First-principles data

compound & space group & system & functional & result \\
\hline
CoNi$_3$Si$_8$ & Cmmm, no. 65 & +1.6% [010] uniaxial strain & PET-MAD-S 1.6 (machine-learned potential) & E$_{strain}$ 1.802 meV/atom; uniaxial stress (tension positive) 2.802 GPa \\
BaPbN2C2S2Cl2 & Pm & -0.8% uniaxial strain along [010] & GGA-PBEsol & E$_{strain}$ 0.154 meV/atom; uniaxial stress (tension positive) -0.215 GPa \\
ordered Ge$_{0.25}$Si$_{0.75}$ & R3m, no. 160 & (0001) in-plane biaxial strain of -1% & GGA-PBEsol & E$_{strain}$ 2.743 meV/atom; average of the two in-plane principal stresses (tension taken as positive) -2.129 GPa \\
cubic lanthanum aluminium oxide & Pm$\bar{3}$m, no. 221 & (111) in-plane biaxial strain of +4.5% & PET-MAD-S 1.6 (machine-learned potential) & E$_{strain}$ 56.08 meV/atom; average of the two in-plane principal stresses (tension taken as positive) 17.09 GPa \\